Crystal & System & Method & Remark & Isotropic HFCC (29Si) of the atom with the largest spin population, charge state +1 [MHz] \\
\hline
oxygen vacancy near the Al$_{2}$O$_{3}$/Si(001) interface & depth 0.5 Å in the amorphous Al$_{2}$O$_{3}$ from interface 2, the bottom (001) face of Si against Al$_{2}$O$_{3}$, site with 1 Al + 1 Si neighbours & HSE06 hybrid DFT & one site in one model; this method missed its lab check & -422.5 \\